Computed values

Within r2SCAN+rVV10, single Cs adatom on a free-standing pristine GaS monolayer (remark: this method missed its lab check) is found to have a −ΔE_ads at the most stable site, relative to the free atom of 1.48 eV, a transition-state energy relative to the isolated atom, for passage through the sheet of 4.45 eV, an energy at the most stable site relative to bulk Cs of -0.71 eV and an energy relative to bulk Cs at the transition state for passing through of 5.23 eV. An O atom (bonded to 1 Ga and 2 Zn; 3.92 Å from the defect) at an O vacancy holding one H (charge -1; as H on metal; the missing O was bonded to 2 In and 1 Zn; nearest metals In at 1.9 Å, Zn at 2.2 Å, In at 2.2 Å, Ga at 3.3 Å and Ga at 3.6 Å) in amorphous InGaZnO4 (a-InGaZnO4) was studied in r²SCAN (remark: not checked against measurements; a learned potential made the glass; it may ionize in a larger cell; metals trap two of the electrons, and in HSE06 such forms are almost never as stable as charge +1; includes a lasting rearrangement of the glass; without the cell's charged background, about 0.2 eV higher per unit of positive charge; with the core hole its sign may differ), where its O 1s binding energy shift in the initial-state approximation, relative to the O mean in the pristine film equals -0.15 eV and its initial-state oxygen 1s core-electron binding energy minus that of the same atom without the defect equals -0.38 eV. Within r2SCAN with spin–orbit coupling, As2 Cu1 Lu1 [P4/nmm] (after r2SCAN structural relaxation) is found to have a resistivity–mean free path product for transport along a, constant-λ approximation of 13.6 ×10⁻¹⁶ Ω m², a (ρ₀λ)_c, constant mean free path of 240 ×10⁻¹⁶ Ω m² and a ρ×λ figure of merit (constant mean free path, from the isotropic average of the conductivity tensor) of 19.9 ×10⁻¹⁶ Ω m². the reaction of adsorbed TaBr2 with adsorbed H to form adsorbed TaBr and adsorbed HBr on the Al-terminated (110) facet of Al3Ta was studied in rev-vdW-DF2 (remark: this method puts whole depositions too far uphill), where its reaction energy with each species adsorbed separately equals 1.80 eV. Within r2SCAN+rVV10, Ti-doped orthorhombic Pbcn HfO2 with 6.25% of cation sites doped (epitaxially strained to the (001) plane of the polar phase at -1% biaxial strain, in its own lowest-energy orientation, single Hf30Ti2O64 SQS) (remark: not checked against measurements) is found to have a ΔE relative to the polar Pca2_1 film of 38.3 meV per formula unit. Within rev-vdW-DF2//r2SCAN+rVV10, the reaction HCl(g) → HCl(surface, split or whole) on hydroxyl-terminated monoclinic ZrO2(-111) with 4.5 bridging OH/nm², loaded with 1.5 HCl/nm² (1.33 nm^2 surface supercell) (remark: not checked against measurements; a rebuilt layer, which a real surface needn't reach) is found to have a cumulative average reaction energy up to this coverage, starting from zero of -1.65 eV and an incremental reaction energy, averaged from 0.8 per nm² up to this coverage of -1.67 eV. Within LAK on r2SCAN geometries, an O atom (bonded to 4 In; to 3 In without the defect; 3.57 Å from the defect) at an O vacancy (charge 0; the missing O was bonded to 3 In and 1 Ga; nearest metals In at 1.9 Å, In at 2.2 Å, In at 2.5 Å, Ga at 3.1 Å and Ga at 3.5 Å) in amorphous In-Ga-O with In:Ga = 3:1 (remark: such values missed their lab check; a learned potential made the glass; it may ionize in a larger cell; includes a lasting rearrangement of the glass; the sign means little, as η is near 1) is found to have a NQCC C_Q for ¹⁷O of 1.98 MHz. Within optB88-vdW//rev-vdW-DF2, the Al3 V1 (213) surface [I4/mmm] (outer planes as cut: V/Al/Al/Al at depths of 0.0/0.4/0.7/1.1 Å, axes: 3.8 × 3.8 × 8.3 Å) (remark: not checked against measurements) is found to have a surface energy (at mid-range chemical potentials) of 2.21 J/m2.